First-principles data

Ca-Pd-In-Sn compound CaPd$_{4}$In$_{2}$Sn in No. 166, In$_\text{Pd}^{0}$ (14-fold site), calculated in a cell of 32 atoms by r²SCAN+SOC => near-Fermi-level density of states (DOS, window half-width ≈ 0.4 eV) 0.345 states/eV per atom
W-Ru-Al compound WRu$_{5}$Al$_{4}$ in No. 123 by r²SCAN => near-Fermi-level density of states (DOS, window half-width ≈ 0.4 eV) 0.641 states/eV per atom
Ti-Cr compound TiCr$_{2}$ in No. 227 by LDA => near-Fermi-level density of states (DOS, window half-width ≈ 0.4 eV) 0.655 states/eV per atom
tantalum niobium tin arsenide Ta$_{2}$Nb$_{10}$Sn$_{3}$As in No. 47, Pb$_\text{Sn}$ (next to 10 Nb and 2 Ta), substituted fraction x = 1/6 by r²SCAN+SOC => near-Fermi-level density of states (DOS, window half-width ≈ 0.4 eV) 0.928 states/eV per atom